Task: estimate the r2SCAN meta-GGA result for orthorhombic RuAgLu2O6 (Pnnm).
Answer: theoretical density 8.32 g cm⁻³, E_hull (compound itself excluded from the hull) 19 meV atom⁻¹ and E_coh per atom 5.82 eV/atom

Q: What does r2SCAN+rVV10 give for cubic HgCs2AsBr6 (Fm-3m)?
A: The theoretical density is 5.02 g cm⁻³, the E_hull (compound itself excluded from the hull) is 51 meV atom⁻¹, the E_coh per atom is 2.55 eV/atom and the density of states at the Fermi level is 0.19 per eV per atom.

Task: estimate the DFT (PBE) result for ZrIr3B (Pm-3m).
Answer: theoretical density 15.52 g cm⁻³, E_coh per atom 7.47 eV/atom and density of states at the Fermi level 0.08 per eV per atom

Q: What does DFT (PBE) give for tetragonal CrNiKF6 (P4/nmm)?
A: The theoretical density is 3.49 g cm⁻³, the E_hull (compound itself excluded from the hull) is 38 meV atom⁻¹ and the E_coh per atom is 4.23 eV/atom.